1. underdense amorphous InGaZnO4 of density 5.53 g/cm³, O atom (neighbours Ga at 1.98 Å (which has 5 O), Zn at 2.03 Å (4 O), Zn at 2.07 Å (4 O), In at 2.17 Å (6 O); 2.48 Å from the defect) at interstitial H (charge 0; as H on metal; nearest metals Zn at 1.7 Å, Zn at 1.7 Å, Ga at 3.0 Å, Zn at 3.3 Å and In at 3.4 Å): LAK on r2SCAN geometries (remark: a learned potential made the glass; the structure isn't a minimum in HSE06; this form is never the stable one in HSE06) s-channel spin population in the atom's projector augmented-wave sphere 0.005 electrons, on-site p spin magnetisation within the PAW radius 0.095 electrons